crystal; space group; case; method; result
tetragonal Pt4CoGe3; I4/mmm; lattice parameters set to CoPt4Cu3 values; BLYP; "DOS within ~0.4 eV of E_F 0.730 states/eV per atom; maximum site-projected spin moment 0.977 μB"
tetragonal Ga3Fe4Ge; P4/mmm; -; PET-OMat-S (machine-learned potential); heat of formation -0.03 eV per atom
cubic Al2PtRh; Fm-3m; -; DFT-r2SCAN; "calculated density 10.59 g/cc; average nearest-neighbour interatomic distance 2.617 Å; unit-cell parameter a 6.043 Å; average distance from the Pt site to its 8 nearest neighbors 2.617 Å"
tetragonal GaIn3As3P; P4/mmm; -1.2% (001) biaxial strain; mTASK; DOS within ~0.2 eV of E_F 0.455 states/eV per atom
tetragonal ZnLi3Ir8Ge4; I4/mmm; -; DFT-PBEsol; atomic volume 13.1 A^3/atom
CuGe; P213; -; DFT-PBEsol; "calculated density 7.774 g/cc; average nearest-neighbour interatomic distance 2.588 Å; unit-cell parameter a 4.882 Å; average distance from the Cu site to its 13 nearest neighbors 2.799 Å"
CsZnP; P-6m2; -2.4% uniaxial strain along [1-100]; PBEsol+D3(BJ); "hole effective mass m_h* harmonically averaged over directions 0.264 m0; strain energy 4.654 meV/atom; uniaxial stress σ (positive in tension) -2.355 GPa"
C10Br8N2; P21/c; at 3 GPa; rVV10; hole effective mass m_h* harmonically averaged over directions 2.117 m0